Calculated properties

r2SCAN+rVV10 gives the (100) facet of BaSrZnAs2 (Cmc21) (top layer BaSrZnAs2, then BaSrZnAs2) a mean in-plane tensile surface stress of -0.1 N/m.
r²SCAN predicts that the (101) facet of CuAgGa4 (P4/mmm) (top layer Ga, then Ga and CuAg) has a mean in-plane tensile surface stress of 0.4 N/m.
r²SCAN predicts that the (113) facet of Y2PdAl8 (P4/mmm) (top layer 2 Al, then YAl) has a mean in-plane tensile surface stress of 1.2 N/m.
r2SCAN+rVV10 gives the (100) facet of cesium thiocyanate (CsSCN) (Pnma) (top layer S, then CsC) a mean in-plane tensile surface stress of 0.1 N/m.
r²SCAN gives the (001) facet of Y3Pd (Pnma) (top layer Pd, then Y) a mean in-plane tensile surface stress of -0.1 N/m.
r²SCAN gives the (111) facet of rock-salt scandium phosphide (top layer half a plane of P, then Sc) a mean in-plane tensile surface stress of -0.8 N/m.
r²SCAN gives the (100) facet of HfWSi (Pnma) (top layer Si, then W) a mean in-plane tensile surface stress of 2.8 N/m.
r²SCAN gives the (0001) facet of Ti6O (P-31c) (top layer half a plane of O, then 3 Ti) a mean in-plane tensile surface stress of 0.7 N/m.
r²SCAN predicts that the (10-11) surface of CoPdSb2 (P-3m1) (ending in half a plane of Co over Sb) has a mean in-plane tensile surface stress of 0.2 N/m.
r²SCAN gives the (010) facet of Nd3Pt7Sb4 (C2/m) (top layer Nd3Pt7Sb4, then Nd3Pt7Sb4) a mean in-plane tensile surface stress of 1.1 N/m.
r²SCAN gives the (0001) facet of TmIr3B2 (P6/mmm) (top layer half a plane of TmB2, then 3 Ir) a mean in-plane tensile surface stress of -1.4 N/m.
r²SCAN gives the (021) facet of Hf3Fe2Si3 (Cmcm) (top layer HfFe, then Si) a mean in-plane tensile surface stress of 1.6 N/m.
r2SCAN+rVV10 predicts that the (210) facet of simple cubic antimony (top layer half a plane of Sb, then Sb) has a mean in-plane tensile surface stress of 0.1 N/m.
r²SCAN predicts that the (10-10) surface of PuCl3 (P63/m) (ending in Cl over Cl and Pu) has a mean in-plane tensile surface stress of 0.6 N/m.
r²SCAN predicts that the (101) facet of TbCo4B4 (P42/nmc) (top layer half a plane of Tb2B2, then Co) has a mean in-plane tensile surface stress of 3.5 N/m.
r²SCAN predicts that the (01-18) facet of silver aluminium selenide (AgAlSe2) (R-3m) (top layer Se, then AgAl) has a mean in-plane tensile surface stress of 1.2 N/m.
r²SCAN predicts that the (211) facet of A15 V3As (top layer V, then VAs) has a mean in-plane tensile surface stress of 1.9 N/m.
r²SCAN predicts that the (20-1) facet of Pr2Ni5B4 (C2/m) (top layer B, then Pr) has a mean in-plane tensile surface stress of 2.3 N/m.
r²SCAN gives the (110) facet of MgWRu2 (Fm-3m) (top layer MgWRu2, then MgWRu2) a mean in-plane tensile surface stress of 3.1 N/m.
r²SCAN gives the (010) facet of NbPS (Immm) (top layer P, then Nb2S2) a mean in-plane tensile surface stress of 3.0 N/m.
r2SCAN+rVV10 gives the (110) facet of PbTe3 (P4/mmm) (top layer PbTe3, then PbTe3) a mean in-plane tensile surface stress of 0.4 N/m.
r²SCAN predicts that the (100) facet of chromium diphosphide (CrP2) (C2/m) (top layer P, then P and Cr) has a mean in-plane tensile surface stress of 1.2 N/m.
r²SCAN gives the (010) surface of Rb2Li2GeO4 (P-1) (ending in Li over Rb, O and O) a mean in-plane tensile surface stress of 0.1 N/m.
r²SCAN gives the (11-1) facet of beryllium diphosphide (BeP2) (C2/c) (top layer Be3P3, then BeP5) a mean in-plane tensile surface stress of 0.2 N/m.